DFT results

As4OS3 (P1)
functional: r²SCAN+D3(BJ)
ΔEf: -0.27 eV atom⁻¹

Al3C4Nb3Si2 (P-3m1)
functional: LDA
remark: doubtful: it includes the strain energy of another functional's geometry
ΔEf: -0.19 eV atom⁻¹

TaIrGa5 (P4/mmm)
functional: r²SCAN+SOC
ΔEf: -0.20 eV atom⁻¹

As4Cd4CsK2Rb (C2/m)
functional: HSE06
ΔEf: -0.48 eV atom⁻¹

GaIr4MgZn2 (P4/mmm)
functional: BLYP
ΔEf: -0.35 eV atom⁻¹

niobium monophosphide (Cmcm)
functional: PBEsol
ΔEf: -0.88 eV atom⁻¹

TiNb2RuN4 (P-3m1)
functional: SevenNet-0 (machine-learned potential)
ΔEf: -0.73 eV atom⁻¹

Mo3Ta (P4/mmm)
functional: PBEsol
ΔEf: -0.12 eV atom⁻¹